{"compound": "Ag2MgSiTe4", "space_group": "I-42m", "method": "r2SCANh", "computed energy band gap [eV]": 1.52}
{"compound": "tetragonal KGaTe2 (potassium gallium telluride)", "space_group": "I-42d", "method": "evGW0", "computed energy band gap [eV]": 2.69}